First-principles data

## Au3Pt2Y (#44)
MS1 results
remark: doubtful: it includes the strain energy of another functional's geometry
heat of formation: -0.66 eV per atom

## Zn2Sc (#191)
DFT (PBEsol) results
K0: 87 GPa

## CuLa2Ca (#123)
DFT (r2SCAN) results
heat of formation: -0.04 eV per atom

## Sn2Na2O5 (#12)
DFT (PBEsol) results
remark: doubtful
mean clamped-ion dielectric constant: 3.519
static refractive index n(0) averaged over directions: 1.876

## InBiO4 (P2/c), +1.5% biaxial strain in the (001) plane
hybrid DFT (HSE06) results
calculated minimum vertical band gap: 1.216 eV
elastic strain energy: 4.233 meV/atom
half-trace of the in-plane stress tensor (compression negative): 3.412 GPa

## Cu2CdGeS2Te2 (Fmm2)
HISS results
volume per atom: 24.0 A^3/atom

## PdRu2Si2 (#127)
DFT (LDA) results
volume per atom: 13.0 A^3/atom

## Ag3PSe4 (#31)
hybrid DFT (HSE06) results
calculated minimum vertical band gap: 1.309 eV

## SnGeMnTe4 (Cm)
r2SCAN+rVV10 results
total magnetic moment per atom: 0.57 Bohr magnetons per atom

## B2Al4AsSb5 (#156), +4.5% shear strain between [0001] and [1-100]
BLYP results
elastic strain energy: 5.330 meV/atom
σ_shear: 1.412 GPa

## RhTiZr2 (#123)
DFT (r2SCAN) results
remark: without LO-TO splitting
highest optical phonon frequency at Γ: 234 1/cm

## Cd2PAt (#122)
DFT (PBEsol) results
Debye characteristic temperature from elastic data: 142.9 K

## silver indium telluride (AgInTe2) (#121), +1% biaxial strain in the (110) plane
vdW-DF-cx results
calculated minimum vertical band gap: 0.943 eV
experimental value: unstrained AgInTe2 (I-42d): smallest direct gap = 1.12 eV (300 K, absorption)

## Y2AsTe (#166)
DFT (r2SCAN) results
lowest zone-centre optic mode frequency (negative when imaginary): 119.5 1/cm

## Sc4S (#166), at 0.5 GPa
r2SCAN+D3(BJ) results
DOS near EF (about ±0.2 eV): 1.201 states/eV per atom

## VRb2F4 (#139)
r2SCAN+D3(BJ) results
volume per atom: 16.8 A^3/atom

## Al2CuIr (#187)
r2SCAN+rVV10 results
product of resistivity and electron mean free path in the ab plane: 9.133 10⁻¹⁶ Ω m²
ρλ along the c-axis: 6.779 10⁻¹⁶ Ω m²

## V2LuLaO8 (#119), -0.5% biaxial strain in the (001) plane
rMS-RPBEl results
elastic strain energy: 0.642 meV/atom
half-trace of the in-plane stress tensor (compression negative): -0.993 GPa

## FeMn2Ti3 (#123)
LDA (VWN) results
calculated E_gap: 0.00 eV

## GaAl6P4As3 (R3m), +2% biaxial strain in the (11-20) plane
DFT (PBEsol) results
elastic strain energy: 8.626 meV/atom
half-trace of the in-plane stress tensor (compression negative): 3.173 GPa

## NaLi2AcP2 (P-3m1)
MACE-MPA-0 (machine-learned potential) results
GH: 37.04 GPa
Young's modulus E in the Hill approximation: 89.55 GPa
C11: 109.5 GPa
C12: 25.30 GPa
C13: 30.63 GPa
C33: 74.56 GPa

## Zn2Pd3Nb (#123)
DFT (r2SCAN) results
phonon-limited basal-plane resistivity at room temperature: 15.42 μΩ·cm
phonon resistivity ρph parallel to c at room temperature: 14.68 μΩ·cm
dimensionless electron–phonon coupling λel-ph: 0.341
electron MFP at room temperature: 10.26 nm

## Hf2TiSiC4 (P3m1)
GLLB-SC results
remark: doubtful
harmonic mean of the directional hole effective masses: 3.573 m_e

## 3C-silicon carbide (#216), +1.5% shear strain between [110] and [001]
DFT (LDA) results
elastic strain energy: 1.808 meV/atom
σ_shear: 3.816 GPa

## strontium orthostannate (Sr2SnO4) (#64), -3% biaxial strain in the (100) plane
MACE-MPA-0+D3(BJ) (machine-learned potential) results
volume per atom: 14.5 A^3/atom

## Ga4Al3P3Sb4 (R3m)
DFT (PBEsol) results
remark: without LO-TO splitting
highest optical phonon frequency at Γ: 423 1/cm

## ordered InP0.4As0.4Sb0.2 (#44)
DFT (r2SCAN) results
remark: without LO-TO splitting
highest optical phonon frequency at Γ: 305 1/cm

## ordered Sn0.5Ge0.5Se0.5Te0.5 (#11)
optB88-vdW results
remark: without LO-TO splitting
highest optical phonon frequency at Γ: 190 1/cm

## Ta6C5 (#12), +2% biaxial strain in the (001) plane
DFT (PBEsol) results
volume per atom: 12.1 A^3/atom

## lithium indium telluride (LiInTe2) (#164)
DFT (LDA) results
volume per atom: 25.3 A^3/atom

## ordered Rb0.5Na0.5MgP (#99)
DFT (r2SCAN) results
volume per atom: 25.1 A^3/atom

## Rb2AsPSe6 (Imm2)
HLE16 results
harmonic mean of the directional hole effective masses: 1.444 m_e